crystal & case & method & remark & post-adsorption work function φ [eV] \\
\hline
pristine tungsten (110) substrate & intact adsorbed SiH2Cl2, at a coverage of 0.88/nm² & r²SCAN on r²SCAN+rVV10 geometries & at best metastable, as a reacted form is lower & 5.04 \\